Computed values

When monoclinic BaMgNi (space group P2₁/m, #11) is calculated with r2SCAN+rVV10, the bulk modulus is 18 GPa.

We ran DFT-r2SCAN on HfW15C16 (space group Fmm2) and found that its energy of formation is -0.15 eV/atom.

We ran DFT-r2SCAN on monoclinic Ca₂CrNbO₆ (space group P2₁/c, #14) and found that its density is 4.66 g/cm³, its energy above competing phases is -27 meV/atom and its cohesive energy is 6.19 eV/atom.

We ran r2SCANh on CaCu2S2 (space group P-3m1) and found that its energy of formation is -1.16 eV/atom.

When monoclinic Ag₈WSb₇S₈ (space group Cm, #8) is calculated with r2SCAN+rVV10, the energy of formation is 0.04 eV/atom.

When the (010) surface of WAlB (space group Cmcm) is calculated with the study of adsorption in HSE06+D4 (starting from r2SCAN's structures), the adsorption energy of O by HSE06+D4 is -1.62 eV.

We ran DFT-r2SCAN on orthorhombic TbMgNi (space group Cmcm, #63) and found that its shear modulus is 28 GPa and its Young's modulus is 73 GPa.

When a (111) slab of pyrochlore Tl₂Mn₂O₇ is calculated with DFT-r2SCAN, the surface energy is 1.16 J/m2.

We ran DFT-PBEsol on a (0001) slab of hexagonal Ti₃C₂Sb (space group P6₃/mmc, #194) and found that its surface energy is 1.18 J/m2.

When Ti₂ZnC MAX phase is calculated with DFT-r2SCAN, the shear modulus is 77 GPa and the Young's modulus is 194 GPa.

We ran DFT-r2SCAN on tetragonal Nb₃Ga₂ (space group P4/mbm, #127) and found that its density is 8.29 g/cm³, its energy above competing phases is -34 meV/atom, its cohesive energy is 5.43 eV/atom and its states at Fermi level is 0.37 per eV per atom.

We ran DFT-r2SCAN on the (210) surface of ThSi (space group Pnma) and found that its surface energy is 1.20 J/m2.

We ran the study of a defect (r2SCAN, along one configuration coordinate) on substitutional Fe on the Ge site in tetragonal MgGeP₂ (space group I4̄2d, #122) and found that its width of the defect's emission band at half its height, at 300 K is 0.23 eV and its defect's Huang-Rhys factor is 5.1.

We ran a search for hops corrected in HSE06 (with a learned potential, which alone relaxed some or all structures) on tetragonal TaBO₄ (space group I4₁/amd, #141) (ion: H, by: interstitial, directions: 1) and found that its migration barrier for interstitial H along the easiest path, by HSE06 is 0.62 eV.

When the (310) surface of FeCo4Ga (space group C2/m) (slab: large) is calculated with DFT-r2SCAN, the adsorption energy of O by r2SCAN is -0.41 eV.

When tetragonal Pr₂MgSi₂ (space group P4/mbm, #127) is calculated with DFT-r2SCAN, the energy of formation is -0.72 eV/atom.

When a (001) slab of monoclinic VSe₂I₂ (space group C2/m, #12) is calculated with DFT-r2SCAN, the ionization energy is 5.76 eV.

When orthorhombic NiPt₂Zn (space group Cmmm, #65) is calculated with DFT-r2SCAN, the computed band gap is 0.00 eV.

When monoclinic Tl₂Te₃ (space group Cc, #9) is calculated with r2SCAN+rVV10, the bulk modulus is 22 GPa.

We ran RPBE on a (131) slab of monoclinic Sc₅TiN₆ (space group C2/m, #12) (remark: on (131), N next to Sc, H to N) and found that its energy of NH3's fragments side by side in RPBE is 0.04 eV.

When orthorhombic Sc₂Mo₃O₁₂ is calculated with derived from HSE06, and from the study of self-trapping (r2SCAN, with the carrier's self-interaction removed), with any spin-orbit correction, the computed band gap, with any spin-orbit shift, less the depth of the self-trapped electron's level is 3.55 eV.

We ran r2SCAN+rVV10 on orthorhombic NbS₅ (space group Cmcm, #63) and found that its density is 3.32 g/cm³, its energy above competing phases is 137 meV/atom, its cohesive energy is 4.20 eV/atom and its states at Fermi level is 0.22 per eV per atom.

When a (100) slab of monoclinic Bi₄Te₃Se₃ (space group Cm, #8) is calculated with r2SCAN+rVV10 (remark: from the mean of two unlike faces), the semilocal electron affinity is 4.78 eV and the semilocal ionisation energy is 5.13 eV.

When dolomite-type SrSn(BO₃)₂ is calculated with r2SCAN, averaged at 300 K, over all directions, the mean hole mass is 3.76 mₑ.

When Ruddlesden-Popper Sr3Fe2O6 (space group I4/mmm) is calculated with DFT-r2SCAN, the largest atomic moment is 3.57 μB, the magnetisation is 0.00 T and the lead of parallel spins over the best other order is -265 meV per magnetic atom.

When rhombohedral TaV₂C₂ (space group R3̄m, #166) is calculated with DFT-r2SCAN, the computed band gap is 0.00 eV.

When hexagonal YMgPd (space group P6̄2m, #189) is calculated with RPBE (remark: +0.48 eV on another face), the adsorption energy of H less that of CO by RPBE is 1.15 eV.

We ran DFT-r2SCAN on a (121) slab of tetragonal Co₄Ir (space group I4/m, #87) and found that its surface energy is 2.22 J/m2.

When orthorhombic MgFeGaO₄ (space group Imma, #74) is calculated with r2SCAN+U, the energy of formation is -2.26 eV/atom.

We ran DFT-r2SCAN on the dilute limit of S doping in hexagonal V₁₂Al₃C₈ (space group P6₃/mcm, #193) and found that its heat of solution of S on C's site is 0.43 eV, its heat of solution of S on C's site at saturation is 2.85 eV and its change of volume by one atom of S on C's site is 8.8 Å³.

When orthorhombic BaIr₂Ga₂ (space group Fddd, #70) is calculated with DFT-r2SCAN, the bulk modulus is 94 GPa.

When the (110) surface of NaAlTe2 (space group I-42d) is calculated with the study of adsorption in HSE06+D4 (starting from r2SCAN's structures), the adsorption energy of H by HSE06+D4 is 0.82 eV.